| Formula | Space group | Functional | Result |
|---|---|---|---|
| TiFe6Al5 | C2/m | r2SCAN | formation energy from the elements -0.22 eV atom⁻¹ |
| CuGe3Pd4Sr2 | P-4m2, no. 115 | r2SCAN | interband ε_2 at 0.5 eV 67; interband ε_2 at 0.75 eV 45; interband ε_2 at 1 eV 28; interband ε_2 at 1.25 eV 19; interband ε_2 at 1.5 eV 15; interband ε_2 at 2 eV 9.3 |
| Cu5As | P-62m | r2SCAN | formation energy from the elements 0.04 eV atom⁻¹ |
| ILaO2Sr | Cmcm, no. 63 | r²SCAN+rVV10 | V_zz at the I nucleus -4.35 ×10²¹ V/m²; η of the EFG at I 0.07; abs(C_Q) for I 72.4 MHz; maximum iodine nuclear quadrupole resonance (NQR) frequency 21.7 MHz |
| Al2BaS2Se2 | Cccm, no. 66 | r2SCAN | r²SCAN energy gap without spin-orbit interaction 3.76 eV |
| MnNi2Rh | I-4m2, no. 119 | r2SCAN | V_zz at the Mn nucleus -1.09 ×10²¹ V/m²; η of the EFG at Mn 0.00; abs(C_Q) for Mn 8.70 MHz; maximum manganese nuclear quadrupole resonance (NQR) frequency 2.61 MHz; V_zz at the Rh nucleus 0.54 ×10²¹ V/m²; η of the EFG at Rh 0.00 |
| GaTeZr2 | Cmcm, no. 63 | r²SCAN+rVV10 | C44 38.6 GPa; C55 116 GPa; C66 39.4 GPa |
| Ir5Ti6V | Immm, no. 71 | r2SCAN | density of states at the Fermi level with spin-orbit coupling 0.45 per eV per atom; cohesive energy with SOC 6.24 eV atom⁻¹ |
| S3Sc2 | R-3, no. 148 | r2SCAN | nearest-neighbour Sc–S distance 2.54 Å |
| GaSiY3 | Cmmm, no. 65 | r2SCAN | shear modulus μ 47.0 GPa; E-modulus 116 GPa; ν 0.23; calculated density 4.92 g/cm3; bulk modulus under hydrostatic loading 71.5 GPa; universal anisotropy index A^U 0.41 |
| BiFeSe | P2_1/c, no. 14 | r2SCAN | density of states at the Fermi level with spin-orbit coupling 0.29 per eV per atom |
| AlMnRh2 | P4/mmm, no. 123 | r2SCAN | N(E_F) 0.44 per eV per atom |